At the transition-state theory on r2SCAN+rVV10 level, (cyclopentadienyl)tris(dimethylamido)hafnium adsorbed on a full inhibitor layer of methanesulfonic acid (bound by MeSO3H + OH* → CH3SO3* + H2O; 3.4 per nm²) on a-SiO₂ with a surface OH coverage of 4.1 per nm² (1.45 nm² surface unit cell, gas-phase pressure of 10 Pa) (remark: not checked against measurements; one patch of a glass that a learned potential made; the slab has a lower form; with estimated vibrations) shows a log10 of the equilibrium fractional coverage by the intact molecule, ignoring reactions (250 °C) of -9.0.